When the etch step (*Si)3SiH + NH3(g) → (*Si)2SiH(NH2) + *SiH (NH3 breaking the Si-Si back bond) on Si(111), with one H on each top Si atom (1.15 nm² cell) is calculated with r2SCAN+rVV10 (remark: not checked against measurements), the adsorption energy of the reactant in the initial state, negative when bound is -0.11 eV, the product energy with respect to the separated reactants is 0.65 eV and the minimum ΔE_rxn over the sites sampled (separated reactants → product) is 0.53 eV.
We ran HSE06-D3(BJ)//r2SCAN+rVV10 with a ωB97M-V cluster correction on the etch step (*O)3Si(CH3) + H2O(g) → (*O)3Si(OH) + CH4(g) (H2O replacing CH3) on amorphous SiO2 with a surface Si-CH3 density of 4.1 nm⁻² (Si site with initial Si-O bond lengths of 1.62, 1.64 and 1.67 Å and Si-C of 1.85 Å, cleavage of the 1.85 Å bond, 1.45 nm² surface cell) (remark: not checked against measurements; one patch of a glass that a learned potential made; one site of one small amorphous model) and found that its energy of adsorption before reaction (negative = favourable) is -0.34 eV.
We ran HSE06-D3(BJ)//r2SCAN+rVV10 with a CCSD(T) cluster correction on the etch step (*N)SiF3 + H2O(g) → *NH + SiF3(OH)(g) (H2O breaking the last Si-N back bond; once the site has reacted with 2 HF; the site also has a dative bond to *NH2) on a-Si3N4 with 4.3 NH2/nm² and 4.3 NH/nm² (reacting Si initially bonded to three F (1.61, 1.61, 1.63 Å) and two N (1.73, 2.15 Å), breaking the 1.73 Å bond, cell area 1.16 nm²) (remark: not checked against measurements; one patch of a glass that a learned potential made; one site of one small amorphous model; the surface is metastable, as it has a lower form) and found that its energy of adsorption before reaction (negative = favourable) is -0.39 eV.
We ran rev-vdW-DF2//r2SCAN+rVV10 on the reaction O-H* + TaCl5 → O-TaCl4* + HCl (first ligand exchange) on hydroxylated monoclinic-phase HfO2 (-111), OH site density 2.3 per nm² terminal plus 2.3 per nm² bridging (surface supercell of 1.31 nm²) (remark: not checked against measurements; other bonds change too) and found that its ΔE_ads before reaction (negative if bound) is -2.61 eV, its energy of the separated products relative to the separated reactants is -0.98 eV, its E_rxn with the gaseous product still adsorbed, relative to the separated reactants is -1.56 eV and its energy needed to release the adsorbed product into the gas phase is 0.58 eV.
We ran ωB97M-V//r2SCAN+rVV10 on the reaction O-H* + Hf(NMe2)4 → O-Hf(NMe2)3* + HNMe2 (first ligand exchange) on monoclinic ZrO2(-111) with a bridging hydroxyl coverage of 4.5 OH/nm² (surface supercell of 1.33 nm²) (remark: not checked against measurements) and found that its ΔE_ads before reaction (negative if bound) is -3.26 eV, its energy of the separated products relative to the separated reactants is -3.01 eV, its ΔE_rxn from the separated reactants to the separated products, at the most favourable site found is -3.37 eV, its E_rxn with the gaseous product still adsorbed, relative to the separated reactants is -3.69 eV and its energy needed to release the adsorbed product into the gas phase is 0.68 eV.
We ran r2SCAN+rVV10 on the reaction GeH2(g) + Cl* → GeH2Cl* (insertion in a surface bond) at a surface Ge atom on chlorine-terminated Ge(111) surface (surface supercell of 1.25 nm²) (remark: not checked against measurements; other bonds change too) and found that its ΔE_ads before reaction (negative if bound) is -0.95 eV and its E_rxn (product vs. separated reactants) is -2.35 eV.
When the reaction GaCH3(g) + H* → GaH(CH3)* (insertion in a surface bond) at a surface In atom on H-covered InN(0001) (H on three top atoms in four, 1.30 nm² cell) is calculated with HSE06-D3(BJ)//r2SCAN+rVV10 (remark: not checked against measurements), the ΔE_ads before reaction (negative if bound) is -2.56 eV and the E_rxn (product vs. separated reactants) is -2.03 eV.
We ran HSE06-D3(BJ)//r2SCAN+rVV10 on the reaction Si3H8(g) → SiH(SiH3)2* + H* (dissociative adsorption; SiH(SiH3)2 goes to the Ge atom and H to the Si atom) at neighbouring atoms of two dimers in one row (bare Si and bare Ge) on clean Si(001)-2×1 (2.36 nm² cell) (remark: not checked against measurements) and found that its ΔE_ads before reaction (negative if bound) is -1.03 eV.
When the reaction Si2H6(g) → SiH3* + SiH3* (dissociative adsorption) at the two atoms of one dimer (bare Si and bare Si) on H-precovered Si0.75Ge0.25(001)-(2×1), reaction site excepted (surface supercell of 2.41 nm²) is calculated with r2SCAN+rVV10 (remark: not checked against measurements; one random arrangement of the alloy), the ΔE_ads before reaction (negative if bound) is -0.44 eV and the E_rxn (product vs. separated reactants) is -2.67 eV.
We ran r2SCAN+rVV10 on the reaction H(g) + CH3* → CH2* + H2(g) (abstraction by a radical) at a surface C atom at a step's edge on otherwise H-covered 4H-SiC(0001) with bilayer steps (a neighbouring C bears H, 2.62 nm² cell) (remark: not checked against measurements) and found that its ΔE_ads before reaction (negative if bound) is -0.07 eV, its energy of the separated products relative to the separated reactants is -0.54 eV, its E_rxn with the gaseous product still adsorbed, relative to the separated reactants is -0.56 eV and its energy needed to release the adsorbed product into the gas phase is 0.03 eV.
When the reaction Ga(CH3)3(g) → Ga(CH3)2* + CH3* (dissociative adsorption; Ga(CH3)2 goes to the As atom and CH3 to the In atom) at two bonded surface atoms (bare In and bare As) on clean (110) face of InAs (surface supercell of 1.57 nm²) is calculated with RPBE//r2SCAN+rVV10 (remark: not checked against measurements), the ΔE_ads before reaction (negative if bound) is 0.13 eV and the E_rxn (product vs. separated reactants) is 0.08 eV.
When the ligand transfer F* + SiCl4 → Cl* + SiFCl3, which hands Cl to a top Al atom (originally bonded to 2 O and 2 F) on surface-fluorinated α-Al2O3(0001), 10.2 F nm⁻² (cell area 1.37 nm²) is calculated with ωB97M-V//r2SCAN+rVV10 (remark: not checked against measurements; the starting site has a lower form), the adsorption energy of the reactant in the initial state, negative when bound is -0.40 eV, the ΔE (separated reactants → separated products) is -0.35 eV, the energy change from the separated reactants to the products as adsorbed, desorption not included is -0.89 eV and the energy of the desorbed gaseous product relative to its adsorbed state is 0.54 eV.